Simulation summary

Pb3S2Te [C2/c], (010) surface, 19.5 Å film by LAK -> ionization energy 4.7 eV
CaZrP2 [R3m], (11-20) surface plane, 5.7 Å thick by SOGGA (remark: doubtful: it includes the strain energy of another functional's geometry) -> surface energy 1.4 J/m2
Nb3Rh [Fm-3m], (110) surface, 6.8 Å film by GGA-PBEsol -> density of states within about 0.2 eV of the Fermi level 1.093 states/eV per atom
Sr4IrPd [C2/c], (001) surface plane, 6.4 Å thick by HSE -> calculated band gap 0.0 eV
CsSnBi [P63mc], (11-20) surface, 9.2 Å film by LAK -> calculated smallest direct gap 0.587 eV
Ni7Li4Cu [Pm] by MACE-MPA-0 (machine-learned potential) -> formation energy 0.0 eV/atom
Ba3VO5 [I4/mcm], neutral native Ba interstitial, cell size N_atoms = 36 by r2SCAN+D3(BJ)-ATM (remark: doubtful) -> calculated widest gap near the Fermi level 1.936 eV
La2Ir2Cu [C2/m], Ba incorporated on the La sublattice, 1/12 substitution by HSE -> density of states within about 0.4 eV of the Fermi level 0.423 states/eV per atom
La5P4Sb [C2/m], (100) surface plane, 6.2 Å thick by vdW-DF-cx -> density of states within about 0.2 eV of the Fermi level 0.564 states/eV per atom
SrCaMgP2 [Cmc21] by r2SCAN+D3(BJ) -> volume 24 Å³/atom
Au2Cu3InSn6 [R-3], (11-20) surface, 7.5 Å film by HSE12s -> calculated band gap 0.0 eV
FeAl3Si2 [Pbcn], Ge substituting for Si, 1 in 8 by optB86b-vdW -> density of states within about 0.4 eV of the Fermi level 0.260 states/eV per atom
Ti2GaC MAX phase [P63/mmc], Mo substituting for Ti, 1 in 16 by HSE -> substitution energy 0.9 eV
YMnVSi2 [I-4m2], (100) surface plane, 3.8 Å thick by GGA-PBEsol (remark: doubtful) -> density of states within about 0.2 eV of the Fermi level 0.762 states/eV per atom, spin polarisation near the Fermi level -24.76 %, largest spin moment on one atom 2.037 μB
Sc4CNSe2 [P2/m], neutral N-on-C antisite, 32-atom cell by r2SCAN+SOC -> density of states within about 0.4 eV of the Fermi level 0.313 states/eV per atom
Ag5Cu4 [P31m], (10-10) surface plane, 4.1 Å thick by r2SCAN+D3(BJ) -> surface energy 1.6 J/m2
Pd6SnTe2 [P-62m], P incorporated on the Te sublattice, 1/6 substitution by GGA-PBEsol -> mean distance from the doped site to its 11 nearest neighbours 2.767 Å, change in volume per atom 0.723 %
TlBr2I [P63/mmc], Te incorporated on the I sublattice, 1/8 substitution by r²SCAN -> lattice constant a 5.178 Å, lattice constant c 16.58 Å, mean distance from the doped site to its 2 nearest neighbours 2.741 Å, change in volume per atom -3.126 %
Cd2HgSe3 [R3], Ga incorporated on the Cd sublattice (site 2 of 2), 1/8 substitution by GGA-PBEsol (remark: doubtful) -> substitution energy 0.5 eV
K2MgC2O6 [R-3m], neutral H at an interstitial site, cell size N_atoms = 33 by HSE (remark: doubtful: the result may have an error that comes from the set-up or the analysis) -> largest spin moment on one atom 0.261 μB
VPd2NiGe2 [P21/m] by r²SCAN -> formation energy -0.3 eV/atom
Sr3Cu4Al2 [C2/m] by GGA-PBEsol -> bulk modulus 50 GPa
HgZnS2 [Pmn21] by r2SCAN+D3(BJ)+SOC -> calculated smallest direct gap 0.854 eV
VW4Si3 [I4/mcm], (100) surface plane, 9.6 Å thick by GGA-PBEsol -> work function 4.8 eV
Sr2RuGa3 [P63/mmc] by PET-OMAD-S (machine-learned potential) -> formation energy -0.4 eV/atom
Ca3Mg6Sb2PAs3 [P31m] by r²SCAN -> mean electron effective mass 0.37 m_e
Sr2Ag2NiO2Se2 [I4/mmm] by r²SCAN -> calculated band gap 0.0 eV
Sc3InN4 [I4/mmm], C incorporated on the N sublattice (next to 2 In and 4 Sc), 12.5% C-doped by GGA-PBEsol (remark: doubtful) -> net spin moment of the cell 0.154 μB, largest spin moment on one atom 0.036 μB
Mg2NiO4 [Imma], Cu substituting for Ni, 1 in 4 by r2SCAN+rVV10 -> calculated gap between filled and empty levels 0.043 eV
Ti4Nb3 [I4/mmm], (110) surface plane, 9.2 Å thick by r2SCAN+D3(BJ) -> calculated band gap 0.0 eV
LaAu5Ga2Sn [P4/mmm], Zn incorporated on the Ga sublattice, 1/8 substitution by LDA (remark: doubtful: it includes the strain energy of another functional's geometry) -> substitution energy 0.4 eV
LaAgOSe [P4/nmm], neutral native La interstitial, cell size N_atoms = 32 by r2SCAN+D3(BJ) -> net spin moment of the cell 1 μB, largest spin moment on one atom 0.130 μB